Simulation summary

Crystal, Symmetry, Functional, Magnetic moment per atom [μ_B/atom]
AuPd12Fe3, P4/mmm, r²SCAN, 0.9
vanadium(IV) carbonate (V(CO3)2), I-42d, r2SCAN+U, 0.0
Pt5FeMg2, Pbam, r²SCAN, 0.0
IrHfInO6, P42nm, r²SCAN, 0.0
IrFe2, C2/m, r²SCAN, 2.2
C8H20N2NiO6, P21/c, r2SCAN+rVV10, 0.1
PuZn3Cs2F12, C2/m, r2SCAN+U, 0.2
PdYF6, P-1, r²SCAN, 0.0
PdFe2Zr3, P4/mmm, r²SCAN, 0.0
AgSeF6, P312, r²SCAN, 0.0
Ga4V2Ca, I4/mmm, r²SCAN, 0.0
PtRuNiTi, Pmmm, r²SCAN, 0.2